formula	symmetry	system	theory	remark	log₁₀(N_vac/N_host) for a trapped F fraction of 0.5 at T = 100 °C	log₁₀(N_vac/N_host) for a trapped F fraction of 0.5 at T = 400 °C	log₁₀(N_vac/N_host) for a trapped F fraction of 0.5 at T = 800 °C
MoP	P-6m2	F bound to the P vacancy	RPBE on rescaled r2SCAN geometries	not checked against measurements	-40.1	-22.8	-14.8